Calculated properties

Within r²SCAN+SOC, tetragonal FePd4 [I4/m, tetragonal] is found to have a density of states within about 0.2 eV of the Fermi level of 0.846 states/eV per atom, a largest spin moment on one atom of 3.476 μB and a largest orbital moment on one atom, in size of 0.057 μB.

The (001) surface of ZnVO3 [Pnma] (10.1 Å film) was studied in DFT-r2SCAN, where its density of states within about 0.2 eV of the Fermi level equals 0.246 states/eV per atom, its spin polarisation near the Fermi level equals 100 % and its largest spin moment on one atom equals 1.142 μB.

Within DFT-r2SCAN, hcp gold is found to have a density of states within about 0.2 eV of the Fermi level of 0.283 states/eV per atom and a mean Fermi velocity of 13.42 10⁵ m/s.

Within HISS, the (010) facet of monoclinic CGe2La2Mn2 [C2/m, monoclinic] (10.2 Å film) is found to have a density of states within about 0.2 eV of the Fermi level of 0.317 states/eV per atom, a spin polarisation near the Fermi level of 37.66 % and a largest spin moment on one atom of 3.445 μB.

orthorhombic Al2CuNi3 [Cmmm, orthorhombic] was studied in MS-B86bl, where its density of states within about 0.2 eV of the Fermi level equals 0.436 states/eV per atom.

The (010) facet of monoclinic N5Nb3Ti2 [C2/m, monoclinic] (6.5 Å film) was studied in BLYP, where its density of states within about 0.2 eV of the Fermi level equals 0.599 states/eV per atom.

Within DFT-HSE06, the (10-10) facet of hexagonal Co4TaW [P63mc, hexagonal] (12.1 Å film) is found to have a density of states within about 0.2 eV of the Fermi level of 0.660 states/eV per atom.

The (110) facet of tetragonal Mo3Ta5 [P4/mmm, tetragonal] (4.5 Å film) was studied in DFT-PBEsol, where its density of states within about 0.2 eV of the Fermi level equals 1.272 states/eV per atom.

Within DFT-HSE06, the (10-10) facet of hexagonal CuMg5 [P-62m, hexagonal] (9.2 Å film) is found to have a density of states within about 0.2 eV of the Fermi level of 0.357 states/eV per atom.

The (010) facet of monoclinic ordered La2Br2.5Cl0.5 [C2/m, monoclinic] (8.0 Å film) was studied in DFT-r2SCAN, where its density of states within about 0.2 eV of the Fermi level equals 0.795 states/eV per atom.

rhombohedral Hf5N4 [R-3m, rhombohedral] was studied in rev-vdW-DF2, where its density of states within about 0.2 eV of the Fermi level equals 0.472 states/eV per atom.

Within DFT-PBEsol, a (001) film of Au2Al (about 11 Å thick) is found to have a density of states within about 0.2 eV of the Fermi level of 0.295 states/eV per atom.

The (101) facet of tetragonal AgIn4Rh5 [P4/mmm, tetragonal] (6.2 Å film) was studied in DFT-r2SCAN, where its density of states within about 0.2 eV of the Fermi level equals 0.626 states/eV per atom.

Within r²SCAN-L, the (010) surface of Sc6As5Se [C2/m] (11.5 Å film) is found to have a density of states within about 0.2 eV of the Fermi level of 0.349 states/eV per atom.

The (001) surface of PtCu2 [I41/amd] (16.7 Å film) was studied in DFT-HSE06, where its density of states within about 0.2 eV of the Fermi level equals 0.286 states/eV per atom.

Within DFT-r2SCAN, the (11-20) facet of trigonal ordered Ta0.5Nb0.5W2 [P-3m1, trigonal] (4.5 Å film) is found to have a density of states within about 0.2 eV of the Fermi level of 1.036 states/eV per atom.

Within DFT-HSE06, AgCu3 [P4/mmm] is found to have a density of states within about 0.2 eV of the Fermi level of 0.229 states/eV per atom.

Within DFT-HSE06, the (11-20) facet of trigonal C4HfSi2Ta [P3m1, trigonal] (8.1 Å film) is found to have a density of states within about 0.2 eV of the Fermi level of 0.077 states/eV per atom.

A thin film exposing the (001) face of MnNi2 (about 11 Å thick ({100} on the underlying cubic axes), with Pd for the outermost Mn) was studied in BEEF-vdW, where its density of states within about 0.2 eV of the Fermi level equals 1.250 states/eV per atom, its spin polarisation near the Fermi level equals -25.71 % and its largest spin moment on one atom equals 3.175 μB.

A thin film exposing the (10-10) face of CN2Nb6 (about 9 Å thick (on the ordered crystal's own axes), with W for the outermost Nb) was studied in optPBE-vdW, where its density of states within about 0.2 eV of the Fermi level equals 0.635 states/eV per atom.

Within DFT-r2SCAN, the (001) surface of Ru4Ni [Immm] (6.5 Å film) is found to have a density of states within about 0.2 eV of the Fermi level of 1.086 states/eV per atom.

The (10-10) facet of trigonal Au3Bi5Sb [P31m, trigonal] (5.9 Å film) was studied in DFT-HSE06, where its density of states within about 0.2 eV of the Fermi level equals 0.377 states/eV per atom.

The (101) surface of Nb5Cu [P4/mmm] (12.4 Å film) was studied in SG4, where its density of states within about 0.2 eV of the Fermi level equals 1.030 states/eV per atom.

The (010) facet of orthorhombic Al6Co5Ir [Cmmm, orthorhombic] (6.1 Å film) was studied in DFT-HSE06, where its density of states within about 0.2 eV of the Fermi level equals 0.337 states/eV per atom.

tetragonal Au2GaSb [I-42d, tetragonal] was studied in rMS-RPBEl, where its density of states within about 0.2 eV of the Fermi level equals 0.392 states/eV per atom.

The (11-20) surface of ZnSnSbBi [R3m] (6.8 Å film) was studied in DFT (LDA), where its density of states within about 0.2 eV of the Fermi level equals 0.588 states/eV per atom.

Within DFT-PBEsol, the (11-20) surface of Mg3Au2Ag2 [R-3m] (9.2 Å film) (remark: doubtful) is found to have a density of states within about 0.2 eV of the Fermi level of 0.301 states/eV per atom.

The (001) facet of tetragonal InTi8 [I4/mmm, tetragonal] (7.8 Å film) was studied in HISS, where its density of states within about 0.2 eV of the Fermi level equals 0.666 states/eV per atom.

The (100) surface of FePt2Ga [I4/mmm] (3.9 Å film) was studied in DFT-PBEsol, where its density of states within about 0.2 eV of the Fermi level equals 0.857 states/eV per atom and its largest spin moment on one atom equals 3.225 μB.

Within DFT-PBEsol, the (10-10) facet of trigonal Co3FePd2 [P-3m1, trigonal] (6.8 Å film) is found to have a density of states within about 0.2 eV of the Fermi level of 1.050 states/eV per atom, a spin polarisation near the Fermi level of -65.02 % and a largest spin moment on one atom of 2.702 μB.

The (100) facet of tetragonal AlZnZr2 [I4/mmm, tetragonal] (10.7 Å film) was studied in PBEsol+SOC, where its density of states within about 0.2 eV of the Fermi level equals 1.004 states/eV per atom.

Within r²SCAN-L, rhombohedral NPdTi2 [R-3m, rhombohedral] is found to have a density of states within about 0.2 eV of the Fermi level of 0.597 states/eV per atom and a mean Fermi velocity of 3.160 10⁵ m/s.